Calculated properties

According to DFT (PBEsol), CaTi4Sn3O12 (space group P-1) has a shear modulus of 35 GPa and a modulus of elasticity in tension of 86 GPa.
According to r2SCAN meta-GGA, WTi7C8 (space group Fm-3m) has a shear modulus of 213 GPa and a modulus of elasticity in tension of 510 GPa.